h-BN (P63/mmc), Be on B's site next to C on N's site, at the measured lattice, charge +1, spin 1/2, about Cs symmetry, nucleus: Be with 3 N at 1.67 to 1.88 Å and 1 C at 1.75 Å, part of the defect, 1.67 Å from the atom with the most spin
functional: hybrid DFT (HSE06)
principal ⁹Be hyperfine value (smallest in size): 3.42 MHz
principal ⁹Be hyperfine value (middle in size): 3.74 MHz
principal ⁹Be hyperfine value (largest in size): 4.95 MHz